Calculated properties

atomic H adsorbed on Ir(111) precovered with 2.5 (Cp) per nm², 1.61 nm² cell by optB88-vdW//rev-vdW-DF2 (remark: the same calculation in rev-vdW-DF2 missed its lab check on clean surfaces) → formation energy (against H2(g)) -0.44 eV
amorphous In-Ga-Zn-O (In:Ga:Zn = 1:4:1), Ga atom (bonded to 4 O at 1.82 to 1.86 Å) (the 3rd highest in coupling of 3 such), defect-free, quenched sample 5 by r2SCAN with semicore states (remark: such values missed their lab check; a learned potential made the glass) → quadrupole coupling C_Q of ⁷¹Ga 12.7 MHz
SiO₂(101) (α-cristobalite, 4.9 single silanols/nm²), band of the O-H stretch of weakly hydrogen-bonded OH bonded to Si (the highest in wavenumber of 3 such; 2 modes per cell) at the reacting site after the step Zr-O-H* + HfCl4 → Zr-O-HfCl3* + HCl (earlier: ZrCl4 binds at O-H and loses Cl as HCl, then H2O replaces the grafted group's Cl with OH, releasing HCl (three times)), 1.6 nm² cell by r2SCAN+rVV10 (remark: such values missed their lab check in r2SCAN+rVV10; the product may have lower forms; rough for a hydrogen-bonded group) → anharmonic wavenumber (Morse estimate) 3572 cm-1
amorphous GaZnO_x (Ga/Zn = 1/5), Zn atom (bonded to 4 O; 3.12 Å from the defect) at an O vacancy holding one H (charge -1; as H on metal; the missing O was bonded to 5 Zn; nearest metals Zn at 2.0 Å, Zn at 2.0 Å, Zn at 2.2 Å, Zn at 2.4 Å and Zn at 2.5 Å) by DFT (r2SCAN) (remark: such values missed their lab check; a learned potential made the glass; it may ionize in a larger cell; metals trap two of the electrons, and in HSE06 such forms are almost never as stable as charge +1) → quadrupole coupling C_Q of ⁶⁷Zn 21.4 MHz, field-gradient asymmetry η 0.19
rhombohedral LaAlO₃, H in an interstitial position (Hᵢ), net spin 1 μB at charge 0 and 0 μB at charge -1 by DFT (r2SCAN) (remark: one charge is never the lowest (negative U); one vibration describes it poorly; such barriers missed their lab check, and real ones can be far lower) → classical capture barrier from the configuration-coordinate curves (electron capture at charge 0) 0.00 eV, Marcus capture barrier (electron capture at charge 0) 0.01 eV
SiH₄ on Si-terminated Mo₃Si(110) with 7.4 Br atoms per nm² preadsorbed, 1.35 nm² cell by optB88-vdW//rev-vdW-DF2 (remark: the same calculation in rev-vdW-DF2 missed its lab check on clean surfaces; it binds differently on the clean surface) → change in adsorption energy from the clean surface (positive if weaker) 1.00 eV
amorphous Hf₂Si₂O₅N₂ network, one Ar atom, at one cell's lowest site, centred 2.55 Å from the nearest atom of the undisturbed glass, closest contact Ar to O 2.77 Å by rev-vdW-DF2 on r2SCAN+rVV10 geometries (remark: not checked against measurements; a learned potential made the glass) → solution energy (from the free gas, negative if bound) 0.96 eV
Mo_Al point defect close to the interface of amorphous Al₂O₃ on amorphous InGa₃Zn₂O₈, 0.0 Å into the amorphous InGa3Zn2O8 from interface 1, at a site bonded to 5 O by hybrid DFT (HSE06) (remark: one site in one model) → net spin moment (charge state +3) 0.00 μB, length of the Mo atom's shortest bond, to O (charge state +3) 1.786 Å, intrinsic atomic orbital (IAO) charge of the Mo atom (charge state +3) 1.96 e
monoclinic ZrO2 (space group P21/c), Ti on Zr's site next to a vacancy of O, charge +1, spin 1/2, on the O site with 3 Zr at a mean 2.09 Å, about C1 symmetry, nucleus: Zr with 7 O at 2.07 to 2.31 Å, 3.34 Å from the atom with the most spin by PBEsol on HSE06 geometries → net spin on the atom (in its Voronoi cell) 0.007 electrons
uncovered (111) face of platinum, O atom (in OH; bonded to H, and to 2 Pt of the surface; donating an H bond to O) of reacted H2O2 (split into 2 × OH (on Pt)), coverage 0.94 per nm² by PBEsol ΔSCF on r2SCAN+rVV10 geometries (remark: not checked against measurements; other products may be lower) → core-level O 1s binding-energy shift (relative to O bonded to H and O in gaseous H2O2, after adding the adsorbate-free surface's work function) -5.07 eV
OsAl (space group Pm3̄m), He in an interstitial position (Heᵢ), most stable site, He next to 2 Os and 4 Al, He taken from He gas by PBEsol on rescaled r2SCAN geometries (remark: not checked against measurements) → solution energy (without zero-point energy) 4.85 eV, solution energy (with zero-point energy from r2SCAN) 4.95 eV
Ta (space group Im-3m), B migration by the interstitial mechanism by PBEsol + harmonic transition-state theory on rescaled r2SCAN geometries and vibrations (remark: the same calculation in r2SCAN missed its lab check on diffusivities) → log10 of the diffusivity in m²/s (100 °C) -20.2, log10 of the diffusivity in m²/s (400 °C) -14.1, log10 of the diffusivity in m²/s (800 °C) -11.3, activation energy of diffusion (Arrhenius slope at 400 °C) 1.01 eV, log10 of the diffusion prefactor D0 in m²/s (400 °C) -6.5
amorphous GaZnO_x (Ga/Zn = 5/1), Ga atom (bonded to 4 O; 3.83 Å from the defect) at an O vacancy with one H 2.4 Å away (charge -1; as H on metal; the missing O was bonded to 3 Ga; the metals nearest to the vacant site are Ga at 1.5 Å, Ga at 1.7 Å, Ga at 2.1 Å, Ga at 3.1 Å and Zn at 3.4 Å) by LAK on r2SCAN geometries (remark: such values missed their lab check; a learned potential made the glass; metals trap two of the electrons) → quadrupole coupling C_Q of ⁷¹Ga -16.7 MHz
hydroxylated rutile-phase SnO₂(110) with 4.7 on-top OH and 4.7 bridging OH per square nanometre, adsorbed product of the step OH* + H2S → SH* + H2O, coverage 0.78 per nm² by r2SCAN on r2SCAN+rVV10 geometries (remark: the product may have lower forms) → shift of the vacuum level by the adsorbate (relative to the adsorbate-free surface) 0.05 eV
Ge(111), with one H on each top Ge atom, band of the Ge-H stretch of GeH bonded to three Ge (5 modes per cell) at the reacting site before the step Ge-H* + SiMe3(NMe2) → Ge-SiMe3* + HNMe2, 1.2 nm² cell by r2SCAN+rVV10 (remark: not checked against measurements) → infrared intensity (per cell, field normal to the surface) 130 km/mol
reaction Ti(C6H6)2* → Ti(cyclo[CCHCHCHCHCH])(C6H6)* + H* on Si-terminated C54-TiSi2(111) precovered with 3.9 N(CH3)2 per nm², 1.82 nm² cell by rev-vdW-DF2 (remark: this method missed its lab check on clean surfaces' barriers; the surface itself rearranges; the layer rearranges into a higher form than its reference, and a lower one may exist; the search may have missed a lower arrangement of the layer) → activation barrier from the adsorbed reactant 1.82 eV, energy of the transition state relative to the gas-phase reactant 1.29 eV